{"compound": "Sb₂SeTe₂", "system": "2D form, +1.6% in-plane biaxial strain", "method": "WC", "remark": "doubtful", "electron affinity [eV]": 4.41}